Calculated properties

compound, space group, case, functional, remark, result
Au4In2SnSb, Pmm2, -, r2SCAN+D3(BJ)-ATM, -, formation energy from the elements -0.1 eV atom⁻¹
tetragonal Ba2Y2Bi2S (100) surface, I4/mmm, t_film = 5.2 Å, rev-vdW-DF2, doubtful: it includes the strain energy of another functional's geometry, surface formation energy 0.7 J/m²
MnAsS4, -, "Ge at the As position (Ge_As) in a sheet, 1-in-6 replacement", DFT (PBEsol), -, density of states N(E) averaged over approximately E_F ± 0.4 eV 0.233 states/eV per atom; spin polarization around the Fermi energy -56.69 %; total magnetic moment per cell 13 μ_B; largest single-site spin moment (m_max) 2.323 μ_B
Sn8GeSi7, P-4, "neutral Sn vacancy (site 4 of 4), 32-atom cell", hybrid DFT (HSE06), -, computed highest occupied to lowest unoccupied eigenvalue gap 0.000 eV